Calculated properties

| compound | space group | system | functional | remark | result |
|---|---|---|---|---|---|
| trigonal BaBiSbO6 | P-31c | Vac_Sb defect, in equilibrium with the competing phases the host would decompose into | r2SCAN with HSE06 band edges | - | ΔE_f(q = +3) with the Fermi energy at the VBM -0.49 eV; ΔE_f(q = +2) with the Fermi energy at the VBM 0.32 eV; ΔE_f(q = +1) with the Fermi energy at the VBM 1.73 eV; ΔE_f(q = 0) with the Fermi energy at the VBM 4.01 eV; ΔE_f(q = -2) with the Fermi energy at the VBM 10.09 eV; ΔE_f(q = -4) with the Fermi energy at the VBM 16.97 eV |
| orthorhombic Ba2BiInSe5 | Cmc2_1 | Vac_Bi defect | r2SCAN+rVV10 with HSE06 band edges | further charges may be stable | (3+/+) charge transition level above the VBM 0.11 eV; (3+/+) charge transition level below the CBM 1.67 eV; (+/2-) charge transition level above the VBM 0.86 eV; (+/2-) charge transition level below the CBM 0.92 eV; (2-/3-) charge transition level above the VBM 0.93 eV; (2-/3-) charge transition level below the CBM 0.85 eV |
| tetragonal garnet CaGeO3 | - | N_O defect, on the 16f position with (x, y, z) = (0.14, 0.47, 0.56) | r2SCAN with HSE06 band edges | further charges may be stable | (0/-) charge transition level above the VBM 2.25 eV; (0/-) charge transition level below the CBM 2.32 eV |
| orthorhombic ordered Mg0.5Cd0.5Te | Pmc2_1 | Cd_Te defect | DD-RSH-CAM | - | (-/2-) charge transition level above the VBM 2.91 eV; (-/2-) charge transition level below the CBM 0.05 eV |